Q: What does DD-PBE0 on HSE06 geometries give for W on Hf's site next to a vacancy of Hf in monoclinic HfO2 in P21/c (charge -1, spin 1/2, about C1 symmetry, nucleus: Hf with 7 O at 2.04 to 2.24 Å, 2.22 Å from the atom with the most spin) (remark: this charge is never the stable one)?
A: The Voronoi spin population of the atom is -0.009 electrons.

Q: What does PBEsol on HSE06 geometries give for a W substitutional on Si in β-SiC (3C polytype, charge +1, spin 1/2, about D2d symmetry, nucleus: Si with 4 C at 1.88 to 1.89 Å, 4.36 Å from the atom with the most spin, mean of 4 alike) (remark: not a gapped ground state in this method)?
A: The Voronoi spin population of the atom is 0.002 electrons.